Calculated properties

| Crystal | Case | Functional | Remark | Result |
|---|---|---|---|---|
| gaseous SiEt(NMe2)2 | name: bis(dimethylamido)(ethyl)silicon | binary-encounter-Bethe (BEB) theory on Hartree-Fock orbitals with an ωB97M-V threshold | not checked against measurements | total electron-impact ionization cross section at 8 eV 0.398 Å²; total electron-impact ionization cross section at 10 eV 0.899 Å²; total electron-impact ionization cross section at 12 eV 1.72 Å²; total electron-impact ionization cross section at 15 eV 3.59 Å²; total electron-impact ionization cross section at 20 eV 8.65 Å²; total electron-impact ionization cross section at 30 eV 16.4 Å² |
| substrate-free HfO2 film 8 cation layers thick, cut parallel to the (100) plane of the tetragonal P42/nmc crystal | planes indexed using lattice constants 3.6, 3.6, 5.2 Å, after adsorption of 2 H2O on each face of the 37 Å² cell | r2SCAN+rVV10 | this method missed its lab check; rough, as the bare film leaves this phase | energy change from the bare film (per H2O taken up, negative if favorable) -1.563 eV |
| HfO2:Al (monoclinic P21/c, 12.5 cat.% Al, compensating V_O at 3.12% of O sites, dopants sequentially filling adjacent cation planes ⊥ polar-phase c axis) | no applied stress or strain, modeled with a Hf28Al4O62 cell | r2SCAN+rVV10 | - | effective coordination number of Al 4.8; mean bond length of Al 1.871 Å; effective coordination number of Hf 6.4; mean bond length of Hf 2.111 Å; effective coordination number of O 3.2; mean bond length of O 2.075 Å |
| short-circuited SrIrO3/PbTiO3/SrIrO3 (001) capacitor with a tetragonal P4mm film and SrO-terminated electrodes | 17 cation planes thick, ending in TiO2, cubic perovskite SrIrO3 strained to fit the film, abrupt single-domain model, at the interface that the polarization points toward | r2SCAN+rVV10 | not checked against measurements | areal density of contacts from the film's Ti to the electrode's O 6.6 per nm²; shortest length of contacts from the film's Ti to the electrode's O 1.81 Å; mean length of contacts from the film's Ti to the electrode's O 1.81 Å; areal density of contacts from the film's O to the electrode's Sr 26.6 per nm²; shortest length of contacts from the film's O to the electrode's Sr 2.92 Å; mean length of contacts from the film's O to the electrode's Sr 2.92 Å |
| conversion of adsorbed Ti(NH)Br2 to adsorbed Ti(HBr)NBr on the N/Ti-terminated TiN(100) surface | - | harmonic transition-state theory on RPBE//rev-vdW-DF2 | - | log10 of the forward rate constant in s⁻¹ (200 °C) -16.9; log10 of the forward rate constant in s⁻¹ (300 °C) -11.6; log10 of the forward rate constant in s⁻¹ (400 °C) -7.9; log10 of the backward rate constant in s⁻¹ (300 °C) 10.6 |
| a 6-atom Ti cluster on bare β-Mo2N(001) | lowest form found, unreacted with the surface | r2SCAN+rVV10 | this method missed its lab check; rests on an intact structure that is metastable against reacting with the surface; the slab's magnetism may be an artefact | binding energy per atom against isolated adatoms (positive if bound) 0.76 eV; energy to detach one atom as an isolated adatom 1.18 eV; energy per atom relative to the bulk metal 0.03 eV; binding energy per atom against free atoms (positive if bound) 4.85 eV; energy to split into adsorbed clusters of 4 and 2 atoms 1.08 eV; energy to split into adsorbed clusters of 3 and 3 atoms 1.36 eV |
| S⁻ formation via the gas-phase ion-pair process NS + e → S⁻ + N⁺ + e | - | CCSD(T)//ωB97X-D3(BJ) | not checked against measurements | thermochemical threshold energy at 0 K 17.18 eV |
| bare RuAl(110) | C atom (bonded to 2 H, N and C; one of 2 alike) of intact adsorbed HNEt2, coverage 1.00 per nm² | PBEsol ΔSCF on r2SCAN+rVV10 geometries | its lab check passed, but had no case like this; the hole is probably overscreened in this small cell | core-level C 1s binding energy (from the Fermi level, calibrated to one measured line) 286.18 eV |
| neutral Mg atom interacting with a neutral Ru atom in vacuum | collision: head-on, energy: CM frame, electronic state: lowest found | scalar-relativistic Hartree-Fock | not checked against measurements | distance of closest approach (at 1000 eV) 0.505 Å; distance of closest approach (at 3000 eV) 0.335 Å |
| reaction Al(N(CH3)2)(Me-amd)* → Al(N(CH3)2)* + Me-amd* on Al-terminated θ-CuAl2(001) | Me-amd: N,N'-dimethylacetamidinate | harmonic transition-state theory on r2SCAN+rVV10//rev-vdW-DF2 | the same calculation in rev-vdW-DF2 missed its lab check on barriers | log10 of the forward rate constant in s⁻¹ (200 °C) 3.7; log10 of the forward rate constant in s⁻¹ (300 °C) 5.4; log10 of the forward rate constant in s⁻¹ (400 °C) 6.6; log10 of the backward rate constant in s⁻¹ (300 °C, per site at unit coverages) 4.9 |
| electron-induced breakup of a free Bi(NH2) molecule into atomic bismuth, the NH2⁺ cation and 2 outgoing electrons | - | ωB97M-V//ωB97X-D3(BJ) | not checked against measurements | thermochemical threshold energy at 0 K 13.18 eV |
| Ta(CH3)3* on Si-terminated TaSi2(10-12) | - | RPBE//rev-vdW-DF2 | the same calculation in rev-vdW-DF2 missed its lab check; the surface itself rearranges | formation energy (against Ta(s), CH4(g) and H2(g)) 2.62 eV |